Calculated properties

Formula, Symmetry, Case, Theory, Remark, Result
Mn4AlGe, Pmc2_1, "substitutional gallium impurity at the aluminum site, site fraction 1/4", DFT (PBEsol), doubtful: it relaxed to a cell whose proportions differ from the given one's by over 8%, N(E) within ~0.4 eV of EF 0.916 states/eV per atom; spin polarization near EF 16.27 %; total magnetic moment per cell 28.89 Bohr magnetons; largest local magnetic moment (spin contribution) 2.008 Bohr magnetons
PdTe2, P-3m1, "substitutional iridium impurity at the palladium site, x_Ir = 11.1%", hybrid DFT (HSE06), -, N(E) within ~0.4 eV of EF 0.365 states/eV per atom